GGA-PBEsol run on matlockite-type BaFI (P4/nmm) finished: lowest zone-center optical phonon frequency (negative if imaginary) = 65.99 1/cm, mean high-frequency relative permittivity = 3.904, directionally averaged long-wavelength refractive index = 1.976, birefringence Δn (ne − no) = -0.048
GGA-PBEsol run on Hf2ZrTiSe8 (P-42m) finished: lowest zone-center optical phonon frequency (negative if imaginary) = -40.81 1/cm
GGA-PBEsol run on TaAl (P4/mmm), -1% strain applied along the [001] axis finished: lowest zone-center optical phonon frequency (negative if imaginary) = 223.2 1/cm
GGA-PBEsol run on CaCNP (R3m) finished: lowest zone-center optical phonon frequency (negative if imaginary) = 143.8 1/cm
PET-OMAD-S (machine-learned potential) run on B2NP (R3m), (0001) in-plane biaxial strain of +1.5%, no out-of-plane cell relaxation finished: lowest zone-center optical phonon frequency (negative if imaginary) = 291.9 1/cm
GGA-PBEsol run on ordered Al0.5In0.5N (Cm), (001) in-plane biaxial strain of -0.75% finished: lowest zone-center optical phonon frequency (negative if imaginary) = 91.20 1/cm
r2SCAN+D3(BJ)-ATM run on tetragonal rutile SnO2, +2.25% shear deformation between [100] and [001] finished: lowest zone-center optical phonon frequency (negative if imaginary) = 114.4 1/cm
GGA-PBE run on wurtzite ZnSe, (10-10) in-plane biaxial strain of -2.4% finished: lowest zone-center optical phonon frequency (negative if imaginary) = 48.90 1/cm